Crystal & Space group & Case & Theory & Remark & Result \\
\hline
SrAl2Si2 & P-3m1 & r2SCAN structure & r²SCAN with spin–orbit coupling & - & ballistic conductance per area (across the (0001) plane) 0.0328 ×10¹⁵ S/m²; ballistic conductance per area (across the (10-10) plane) 0.0601 ×10¹⁵ S/m²; ballistic conductance per area (across the (11-20) plane) 0.0608 ×10¹⁵ S/m²; ballistic conductance per area (across the (10-11) plane) 0.0565 ×10¹⁵ S/m² \\
Mo$_{6}$Se$_{8}$Sn Chevrel phase & - & r2SCAN-relaxed structure & GGA-PBEsol & - & ballistic conductance per area (across the (0001) plane) 0.155 ×10¹⁵ S/m²; ballistic conductance per area (across the (10-10) plane) 0.122 ×10¹⁵ S/m²; ballistic conductance per area (across the (11-20) plane) 0.121 ×10¹⁵ S/m²; ballistic conductance per area (across the (10-11) plane) 0.136 ×10¹⁵ S/m² \\
Re3Ge7 & Cmcm & r2SCAN structure, axes a < b < c & HSE06 & - & ballistic conductance per area (across the (001) plane) 0.0450 ×10¹⁵ S/m²; ballistic conductance per area (across the (100) plane) 0.156 ×10¹⁵ S/m²; ballistic conductance per area (across the (010) plane) 0.0512 ×10¹⁵ S/m²; ballistic conductance per area (across the (110) plane) 0.147 ×10¹⁵ S/m²; ballistic conductance per area (across the (101) plane) 0.155 ×10¹⁵ S/m²; ballistic conductance per area (across the (011) plane) 0.0502 ×10¹⁵ S/m² \\
AuCu3-type lanthanum tristannide & - & r2SCAN-relaxed structure & r²SCAN with spin–orbit coupling & - & ballistic conductance per area (across the (001) plane) 0.740 ×10¹⁵ S/m²; ballistic conductance per area (across the (110) plane) 0.722 ×10¹⁵ S/m²; ballistic conductance per area (across the (111) plane) 0.716 ×10¹⁵ S/m² \\
RhSe2 & Pnma & r2SCAN structure, axes b < c < a & GGA-PBEsol & it has a gap, or nearly one, in some functional, so may be no metal & ballistic conductance per area (across the (111) plane) 0.109 ×10¹⁵ S/m² \\
Ge$_{2}$Rh$_{2}$Y & #139 & r2SCAN-relaxed structure & r²SCAN & - & ballistic conductance per area (across the (001) plane) 0.560 ×10¹⁵ S/m²; ballistic conductance per area (across the (100) plane) 0.401 ×10¹⁵ S/m²; ballistic conductance per area (across the (110) plane) 0.388 ×10¹⁵ S/m²; ballistic conductance per area (across the (101) plane) 0.427 ×10¹⁵ S/m²; ballistic conductance per area (across the (111) plane) 0.412 ×10¹⁵ S/m² \\
AuCa & #63 & structure optimized with r2SCAN, axes chosen so that b > c > a & HSE06 & - & ballistic conductance per area (across the (111) plane) 0.544 ×10¹⁵ S/m² \\
δ-Ga$_{3}$Ni$_{5}$ & - & with lattice parameters ordered a < b & LAK & not checked against measurements & ballistic conductance per area (across the (001) plane) 0.582 ×10¹⁵ S/m²; ballistic conductance per area (across the (100) plane) 0.643 ×10¹⁵ S/m²; ballistic conductance per area (across the (010) plane) 0.466 ×10¹⁵ S/m²; ballistic conductance per area (across the (110) plane) 0.561 ×10¹⁵ S/m²; ballistic conductance per area (across the (101) plane) 0.587 ×10¹⁵ S/m²; ballistic conductance per area (across the (011) plane) 0.570 ×10¹⁵ S/m² \\